Simulation summary

With HSE06 on r²SCAN geometries, we obtain for an O atom (bonded to 1 In, 1 Ga and 1 Zn; 3.27 Å from the defect) at interstitial H (charge -1; as a hydroxyl; nearest metals Zn at 2.5 Å, In at 2.7 Å, In at 2.7 Å, Ga at 2.9 Å and Ga at 3.6 Å) in a-InGaZnO4 at a low density of 4.75 g/cm³ (remark: such values missed their lab check; a learned potential made the glass; it may ionize in a larger cell; metals trap two of the electrons, and in HSE06 such forms are almost never as stable as charge +1) a quadrupole coupling C_Q of ¹⁷O of -4.07 MHz.